amorphous InGaZnO4, In atom (bonded to 6 O; 2.82 Å from the defect) at interstitial H (charge -1; as a hydroxyl; nearest metals Zn at 2.4 Å, Zn at 2.5 Å, Ga at 2.5 Å, Ga at 2.5 Å and In at 2.8 Å) by DFT-r2SCAN (remark: such values missed their lab check, which had only other elements; a learned potential made the glass; metals trap two of the electrons, and in HSE06 such forms are almost never as stable as charge +1) -> indium-115 quadrupolar coupling C_Q 130 MHz, EFG asymmetry parameter η 0.45